a Ge dangling bond (backed by two Ge and one Si) with added H near the interface of SiO2 on relaxed Si0.25Ge0.75(001) (d_int = 0.5 Å (in Si0.25Ge0.75, from interface #2)) was studied in HSE06 (remark: one site in one model; a lower structure may be missing; this method missed its lab check), where its binding energy (positive if bound) relative to interstitial H 8.6 Å into the Si0.25Ge0.75 (Fermi level at the VBM of Si0.25Ge0.75) equals 2.15 eV, its binding energy (positive if bound) relative to interstitial H 8.6 Å into the Si0.25Ge0.75 (Fermi level at mid-gap of Si0.25Ge0.75) equals 2.03 eV and its binding energy (positive if bound) relative to interstitial H 8.6 Å into the Si0.25Ge0.75 (Fermi level at the CBM of Si0.25Ge0.75) equals 1.20 eV.